Calculated properties

MoO2Cl2 adsorbed on 4H-SiC(000-1) with monolayer H termination of the top C atoms, molecular adsorption, coverage 1.02 nm⁻² | r2SCAN+rVV10 (remark: the gap nearly closes, so it's sensitive to the cell and method) | shortest nonbonded distance from adsorbate Mo to surface H 3.37 Å | largest change in Mo-Cl bond length on adsorption 0.008 Å | largest change in Mo-O bond length on adsorption 0.007 Å